AgFeCa2O6 [No. 148] (using the Sr2FeAgO6 cell parameters) was studied in PBEsol+SOC, where its net moment equals 0.3 μB/atom. Fe3Ir3CrV [No. 187] was studied in GGA-PBEsol (remark: doubtful: two programs disagree under PBEsol), where its net moment equals 0.2 μB/atom.